crystal & symmetry & functional & result \\
\hline
cubic MnOZr$_{3}$ & Pm$\bar{3}$m & PBEsol+DMFT & largest lasting moment of a d shell in the paramagnet 3.593 μB; largest instantaneous moment of a d shell 3.746 μB \\
hexagonal CHfNbSn & P6$_{3}$mc & PBEsol+DMFT & largest lasting moment of a d shell in the paramagnet 0.115 μB; largest instantaneous moment of a d shell 1.709 μB; mass enhancement of the quasiparticles 1.074 \\
tetragonal Br$_{2}$Cl$_{4}$Cs$_{2}$Ru & I4/mmm & PBEsol+DMFT & largest lasting moment of a d shell in the paramagnet 1.755 μB; largest instantaneous moment of a d shell 2.138 μB \\
trigonal Ag$_{2}$Co$_{3}$Cu$_{3}$ & P3m1 & PBEsol+DMFT & largest lasting moment of a d shell in the paramagnet 1.259 μB; largest instantaneous moment of a d shell 1.762 μB; mass enhancement of the quasiparticles 2.949 \\